First-principles data

Q: What does PBEsol give for Rb2AsI5 in I4mm?
A: The effective mass of electrons is 0.51 mₑ.

Q: What does PBEsol give for Li2ScTlS2Se2 in P1?
A: The effective mass of electrons is 0.65 mₑ.

Q: What does TASK give for tetragonal BeCdSn<sub>2</sub>As<sub>4</sub> in #82?
A: The effective mass of electrons is 0.08 mₑ.

Task: estimate the EV93 result for cubic NbCoSi in #216.
Answer: effective mass of electrons 0.23 mₑ

Task: estimate the r²SCAN+D3(BJ) result for monoclinic CaThI<sub>2</sub>Br<sub>4</sub> in #5.
Answer: effective mass of electrons 1.47 mₑ

Task: estimate the LDA result for rhombohedral Sr<sub>2</sub>LaTaO<sub>6</sub> in #148.
Answer: effective mass of electrons 0.65 mₑ

Q: What does LDA give for monoclinic MgCd<sub>3</sub>S<sub>3</sub>Se in #6?
A: The effective mass of electrons is 0.14 mₑ.

Task: estimate the PBEsol result for monoclinic Na<sub>4</sub>Zr<sub>2</sub>Se<sub>3</sub>S<sub>3</sub> in #8 (remark: doubtful).
Answer: effective mass of electrons 0.86 mₑ

Task: estimate the LDA result for double perovskite Ba<sub>2</sub>MgWO<sub>6</sub> in #225.
Answer: effective mass of electrons 1.04 mₑ

Task: estimate the PBEsol result for tetragonal MgSc<sub>2</sub>SnN<sub>4</sub> in #121.
Answer: effective mass of electrons 0.34 mₑ

Q: What does PBEsol give for rhombohedral Sc<sub>2</sub>Se<sub>3</sub> in #148?
A: The effective mass of electrons is 0.95 mₑ.

Q: What does r2SCAN give for tetragonal BeSiSb<sub>2</sub> in #122?
A: The effective mass of electrons is 0.31 mₑ.

Task: estimate the EV93 result for monoclinic AlGa<sub>3</sub>Se<sub>4</sub> in #5.
Answer: effective mass of electrons 0.27 mₑ

Q: What does PBEsol give for rhombohedral Ti<sub>2</sub>PtNiGe<sub>2</sub> in #160?
A: The effective mass of electrons is 2.34 mₑ.

Q: What does r2SCAN give for Cu4Ta3NbO12 in C2 (remark: doubtful)?
A: The effective mass of electrons is 1.93 mₑ.

Q: What does WC give for rhombohedral SrPbF<sub>6</sub> in #148?
A: The effective mass of electrons is 0.67 mₑ.